Simulation summary

Formula; Space group; Case; Functional; Remark; Result
a-SiO2 with a surface OH coverage of 4.1 per nm²; -; "reaction Ru(chd)(CO)3 → Ru(chd)(CO)2* + CO (Ru(chd)(CO)3 = tricarbonyl(1,3-cyclohexadiene)ruthenium) at a full inhibitor layer of bis(dimethylamino)dimethylsilane (bound by SiMe2(NMe2)2 + H* → SiC4H12N* + C2H7N; 2.1 per nm²), less one molecule per cell,, 1.45 nm² cell"; r2SCAN+rVV10; "not checked against measurements; one patch of a glass that a learned potential made; the reference layer relaxed to a lower form; the slab has a lower form"; "apparent barrier (transition state vs. separated reactants) 0.97 eV; ΔE‡ (from the adsorbed state) 1.68 eV; transition-state energy difference between the inhibited and uninhibited surfaces (inhibited − uninhibited, each at its best site) 0.09 eV; reaction energy to the adsorbed products, relative to the separated reactants 0.68 eV; ΔE, separated reactants → separated products 0.95 eV"
interstitial H in amorphous In-Ga oxide (In:Ga = 2:1); -; 180-atom sample no. 5, Fermi level at the conduction band minimum, against ½H2; r2SCAN; "a learned potential made the glass; not checked against measurements"; "min. E_f over sites (charge state +1) -1.36 eV; formation energy at the most stable site in charge state -1 (hydride only at charge -1) 1.11 eV"
aqueous reaction HF + H16GeSi9 (SMILES [SiH2]1[SiH]2[SiH2][SiH]3[SiH2][SiH]1[SiH2][GeH]([SiH2]2)[SiH2]3) → H17FGeSi9 (SMILES [F][GeH]1[SiH2][SiH]2[SiH2][SiH]([SiH3])[SiH2][SiH]([SiH2]2)[SiH2]1); -; undissociated molecules at 1 mol/L in pure water, no explicit solvent; ωB97M-V/C-PCM//B3LYP-D4; checked against only a few measurements; Gibbs free energy change for the reaction at 25 °C 12.0 kJ mol⁻¹
tetragonal rutile tin dioxide; -; W on the Sn site (WSn), charge +2; r2SCAN; such values missed their lab check; "ΔEB(O 1s) relative to the perfect crystal (initial state, mean of 4 atoms 1.9 Å from the defect centre) 1.52 eV; ΔEB(O 1s) relative to the perfect crystal (initial state, mean of 2 atoms 2.0 Å from the defect centre) 1.33 eV; ΔEB(O 1s) relative to the perfect crystal (initial state, mean of 4 atoms 3.6 Å from the defect centre) 0.61 eV"
Ge(111), with one H on each top Ge atom; -; "etch step (*Ge)2GeF2 + HF(g) → (*Ge)GeF3 + *GeH (HF breaking the Ge-Ge back bond; once the site has reacted with 1 HF), 1.25 nm² cell"; HSE06-D3(BJ)//r2SCAN+rVV10; r2SCAN+rVV10 missed its lab check on barriers; "intrinsic activation barrier (referenced to the adsorbed reactants) 1.83 eV; E(TS) − E(separated reactants) 1.45 eV; ΔE‡_rev 1.40 eV"
rutile GeO2; P42/mnm; vacancy of Ge, charge -4, atom: O with 2 Ge at 1.75 to 1.76 Å, 2.0 Å from the defect; HSE06 ΔSCF on r2SCAN geometries; such values missed their lab check; O 1s core-level binding energy shift from the defect-free crystal -2.95 eV
amorphous In-Ga-Zn oxide (In:Ga:Zn = 2:1:1); -; metal with a share of the trapped electrons at an O vacancy (charge 0); r2SCAN ΔSCF; "not checked against measurements; a learned potential made the glass; some sites may ionize in a larger cell; some sites include a lasting rearrangement of the glass"; mean In 3d core-level binding-energy shift over the 8 sites bonded to 5 O (relative to the In mean in the defect-free film) -0.41 eV
acac* → CH3C(O)CHC(CH2)O* + H* on the Mo(321) surface; -; acac: acetylacetonate; harmonic transition-state theory on r2SCAN+rVV10//rev-vdW-DF2; the same calculation in rev-vdW-DF2 missed its lab check on barriers; "log10 of the rate constant of the forward reaction in s⁻¹ at 200 °C 10.1; log10 of the rate constant of the forward reaction in s⁻¹ at 300 °C 10.6; log10 of the rate constant of the forward reaction in s⁻¹ at 400 °C 11.0; log10 of the backward rate constant in site⁻¹ s⁻¹ at 300 °C and unit coverages 3.2"
a-HfO2 with a surface OH coverage of 6.7 per nm²; -; "reaction O-[C3H7Cl2Si]* + Hf(NMe2)4 → O-Hf(NMe2)3* + [C3H7Cl2Si]NMe2* (Hf(NMe2)4 = tetrakis(dimethylamido)hafnium) at a full inhibitor layer of trichloro(propyl)silane (bound by Si(nPr)Cl3 + H* → SiC3H7Cl2* + HCl; 2.5 per nm²), 1.19 nm² cell"; r2SCAN+rVV10; one patch of a glass that a learned potential made; "d(Si–N) of the reacting pair at the TS 1.83 Å; d(Hf–O) of the reacting pair at the TS 2.12 Å; d(Si–O) of the reacting pair at the TS 2.52 Å; d(Hf–N) of the reacting pair at the TS 2.37 Å"
orthorhombic Hf0.5Zr0.5O2 between W(001) electrodes with 6.0 more O per nm²; -; "O atom (bonded to 2 Hf at 2.06 to 2.21 Å and 2 Zr at 2.22 to 2.66 Å; 2.1 Å from the defect's centre; 4.0 Å into the orthorhombic Hf0.5Zr0.5O2 from the electrode's outer plane that the polarization points away from) at an O vacancy (3.9 Å into the orthorhombic Hf0.5Zr0.5O2 from the electrode's outer plane that the polarization points away from) in a stack"; PBEsol ΔSCF on r2SCAN geometries; "atoms' shifts narrowly missed their lab check; one small model of the interface; the stack has a lower, rebuilt form; includes a wider rearrangement of the stack; the oxide's binding energies are probably too high"; O 1s XPS peak position in binding energy (EF = 0, calibrated to one measured peak) 530.98 eV
anatase titanium dioxide; I41/amd; interstitial Cu diffusion, path: the lowest for long-range travel, charge +2; r2SCAN; not checked against measurements; "migration barrier 0.92 eV; migration volume (positive if pressure raises the barrier) 1.3 Å^3"
antiperovskite Ni3InN; -; r2SCAN structure; r2SCAN; -; mean Fermi velocity vF 3.86 ×10⁵ m/s
diamond cubic Si; Fd-3m; interstitial Fe, charge +1, spin 3/2, about C3v symmetry, nucleus: Si with 4 Si at 2.33 to 2.39 Å and 1 Fe at 2.47 Å, 2.47 Å from the atom with the most spin; r2SCAN on HSE06 geometries; the isotropic part lacks core polarization; "²⁹Si Fermi contact term 1.82 MHz; axial component b of the ²⁹Si hyperfine tensor (A∥ = a + 2b) 1.22 MHz"
an O vacancy near the interface of amorphous Al2O3 on amorphous In3GaZn2O8; -; 5.2 Å into the amorphous Al2O3 from interface 2, at a site bonded to 3 Al; HSE06; "one site in one model; one charge is only metastable; the defect moves or rebonds away from this site; a lower structure may be missing; this method missed its lab check; includes rebonding"; configuration-coordinate difference ΔQ between the +2 and 0 charge states 13.0 amu^½ Å
(Mg, Si) co-doped layered hexagonal GaN with 4.17% Mg and 4.17% Si on the cation sites, layers held flat; -; stress-free, one quasi-random Ga44Mg2Si2N48 cell; r2SCAN+rVV10; not checked against measurements; relative energy with respect to the wurtzite phase 475.2 meV per formula unit
amorphous In2O3; -; "In atom (bonded to 6 O; to 5 O without the defect; 2.71 Å from the defect) at interstitial H (charge -1; as a hydroxyl; nearest metals In at 2.7 Å, In at 2.9 Å, In at 2.9 Å, In at 3.0 Å and In at 3.2 Å)"; r2SCAN; "such values missed their lab check, which had only other elements; a learned potential made the glass; the structure isn't a minimum in HSE06; it may ionize in a larger cell; metals trap two of the electrons, and in HSE06 such forms are almost never as stable as charge +1; includes a lasting rearrangement of the glass"; "¹¹⁵In C_Q 146 MHz; quadrupolar asymmetry parameter ηQ 0.74"